DFT results

crystal & symmetry & theory & bulk modulus [GPa] \\
\hline
KLiTlTaSe4 & I222, No. 23 & GGA-PBEsol & 23 \\
Pb2MgS3 & P-3m1, No. 164 & rev-vdW-DF2 & 64 \\